Computed values

At the r2SCAN+rVV10//rev-vdW-DF2 level, the reaction AlH3(N(CH3)3)* → AlH2(N(CH3)3)* + H* on Al-terminated Al3Ta(110) precovered with 7.2 CH3 per nm² (lateral cell area: 1.4 nm²) (remark: the same calculation in rev-vdW-DF2 missed its lab check on clean surfaces' barriers; the layer has a lower arrangement that the search missed; only an estimate, as no saddle converged; the clean surface's value is doubtful) shows an energy of the transition state less that on the clean surface, both relative to the gas of 0.34 eV.

At the DD-PBE0 on HSE06 geometries level, Ba on Hf's site next to interstitial Cu in monoclinic HfO2 in P21/c (charge 0, spin 1/2, about C1 symmetry, nucleus: O with 1 Cu at 1.91 Å, 2 Hf at 2.11 to 2.13 Å and 1 Ba at 2.55 Å, 1.91 Å from the atom with the most spin) shows an isotropic ¹⁷O hyperfine coupling a of -28.1 MHz, an axial ¹⁷O hyperfine coupling b (A∥ = a + 2b) of -17.0 MHz, a quadrupole coupling eQVzz/h of ¹⁷O of 4.94 MHz and a net spin on the atom (in its Voronoi cell) of 0.095 electrons.

According to PBEsol, the band of the C-C stretch of CH3 bonded to C (the 3rd highest in wavenumber of 4 such; one mode per cell) at the reacting site after the step SiH3(NiPr2) → SiH3* + NiPr2* on bare Ru(0001) surface (A_cell = 1.0 nm²) (remark: the product may have lower forms) has a mean length of the stretching bonds of 1.524 Å.

According to r2SCAN+rVV10, a gain peak (mostly the symmetric C-H stretch of CH3 bonded to Si) in the infrared difference spectrum (after less before, reacting groups only, field normal to the surface, 20 cm-1 line width) of the step N-H* + SiMe3(NMe2) → N-SiMe3* + HNMe2 on Si(100)-2×1 saturated with one NH2 and one H per dimer (NH2 groups aligned on one side of the row) (A_cell = 1.2 nm²) (remark: not checked against measurements; the product may have lower forms) has an infrared intensity gained (per cell, as that of one line of the same height) of 2.7 km/mol.

According to r2SCAN on HSE06 geometries, the C_Si–Zr_Si pair in quartz (silicon dioxide) in P3_221 (charge -1, spin 1/2, about C1 symmetry, nucleus: O with 1 C at 1.37 Å and 1 Si at 1.62 Å, 1.37 Å from the atom with the most spin) (remark: a lower, rearranged state exists) has a quadrupole coupling eQVzz/h of ¹⁷O of -8.45 MHz and a net spin on the atom (in its Voronoi cell) of 0.076 electrons.

At the r2SCAN level, an O atom (bonded to 1 Ga and 3 Zn; to 1 Ga and 2 Zn without the defect; 3.00 Å from the defect) at an O vacancy holding two H (charge 0; as two H on metals; the missing O was bonded to 4 Zn; nearest metals Zn at 1.6 Å, Zn at 2.1 Å, Zn at 2.1 Å, Zn at 2.7 Å and Zn at 3.5 Å) in amorphous Ga-Zn oxide (Ga:Zn = 1:5) (remark: not checked against measurements; a learned potential made the glass; includes a lasting rearrangement of the glass; with the core hole its sign may differ) shows an initial-state O 1s binding-energy shift (relative to its element's mean in the defect-free film) of -0.03 eV and an initial-state O 1s binding-energy shift (relative to the same atom without the defect) of 0.34 eV.

According to r2SCAN, an O atom (bonded to 3 In and 1 Ga; 3.46 Å from the defect) at an O vacancy with one H 4.1 Å away (charge -1; as H on metal; the missing O was bonded to 1 In and 2 Ga; the metals nearest to the vacant site are In at 1.6 Å, In at 1.6 Å, In at 2.9 Å, In at 3.2 Å and Ga at 3.5 Å) in amorphous ternary oxide containing indium and gallium in a mole ratio of 2 to 1 (remark: not checked against measurements; a learned potential made the glass; metals trap two of the electrons, and in HSE06 such forms are almost never as stable as charge +1; without the cell's charged background, about 0.2 eV higher per unit of positive charge; with the core hole its sign may differ) has an initial-state O 1s binding-energy shift (relative to its element's mean in the defect-free film) of -0.44 eV and an initial-state O 1s binding-energy shift (relative to the same atom without the defect) of -0.06 eV.

At the r2SCAN level, the F_O–Sc_Mg pair in magnesia (most stable geometry for each charge state) (remark: the spin is unsure; not checked against measurements) shows a transition level above valence band (+1/0) of 5.52 eV, a pressure coefficient of the transition level's height above the valence band (+1/0) of 30 meV/GPa and a pressure coefficient of the transition level's depth below the conduction band (+1/0) of 31 meV/GPa.

At the CCSD(T)//ωB97X-D3(BJ) level, the gas-phase dissociative ionization e⁻ + SiCpCl3 → SiCpCl2 + Cl⁺ + 2 e⁻ (remark: not checked against measurements) shows a thermochemical threshold energy at 0 K of 17.67 eV.

According to PBE0-D3(BJ)//ωB97X-D3(BJ), gaseous CoH(PF3)3 has an energy of the triplet relative to the singlet of 16.3 kJ/mol.

According to HSE06 on r2SCAN+rVV10 geometries, GaN with dual cation substitution by Ca (25%) and Nb (12.5%) in the layered-hexagonal (h-BN-type) phase, layers held planar (0 GPa, Ga30Ca12Nb6N48 quasirandom supercell, single configuration) (remark: not checked against measurements) has an energy relative to the wurtzite phase of 230.3 meV per formula unit.

According to HSE06 on r2SCAN geometries, an O atom (bonded to 4 In at 2.16 to 2.23 Å) (the higher in coupling of 2 such) in amorphous-phase In2O3 (pristine, quenched model 7) (remark: such values missed their lab check; a learned potential made the glass; the sign means little, as η is near 1) has a quadrupole coupling C_Q of ¹⁷O of 1.83 MHz.

According to a mean-field microkinetic model on RPBE//rev-vdW-DF2 (worse than guessing on published processes), the thermal HfSi ALD cycle HfCl4/purge/SiH2I2/purge on Si-terminated HfSi(210) (axes b < c < a) (doses: 10 Pa for 2 s then 100 Pa for 10 s, with 5 s purges) (remark: this model missed its lab check; no growth of HfSi; that may be false, as this functional puts deposition too far uphill) has a net Hf growth per cycle (100 °C) of 0.00 atoms/nm², a net Si growth per cycle (100 °C) of 0.00 atoms/nm², a net Hf growth per cycle (200 °C) of 0.00 atoms/nm², a net Si growth per cycle (200 °C) of 0.00 atoms/nm², a net Hf growth per cycle (300 °C) of 0.00 atoms/nm² and a net Si growth per cycle (300 °C) of 0.00 atoms/nm².

According to r2SCAN-D4//ωB97X-D3(BJ), the reactant complex of the gas-phase abstraction Rh(EtCp)(chd) + CH3 → Rh(cyclo[CH2CHCHCHCHCH])(EtCp) + CH4 (doublet; chd: 1,3-cyclohexadiene) (remark: not checked against measurements) has an enthalpy at 298 K relative to the separated reactants of -2.2 kJ/mol.

According to LAK on r2SCAN geometries, an In atom (bonded to 6 O; 3.55 Å from the defect) at interstitial H (charge -1; as H on metal; nearest metals Zn at 1.6 Å, In at 2.0 Å, In at 2.7 Å, Ga at 3.1 Å and In at 3.4 Å) in amorphous In-Ga-Zn-O (In:Ga:Zn = 3:1:1) (remark: such values missed their lab check, which had only other elements; a learned potential made the glass; usually not the lowest form at this charge) has a quadrupole coupling C_Q of ¹¹⁵In of -197 MHz.

According to harmonic transition-state theory on r2SCAN+rVV10//rev-vdW-DF2, CH3CHCH3_ads → CH3CCH3_ads + H_ads on aluminum-terminated NiAl(100) (remark: the same calculation in rev-vdW-DF2 missed its lab check on barriers) has a log10 of the forward rate constant in s⁻¹ (200 °C) of 1.2, a log10 of the forward rate constant in s⁻¹ (300 °C) of 3.3, a log10 of the forward rate constant in s⁻¹ (400 °C) of 4.8 and a log10 of the backward rate constant in s⁻¹ (300 °C, per site at unit coverages) of 3.0.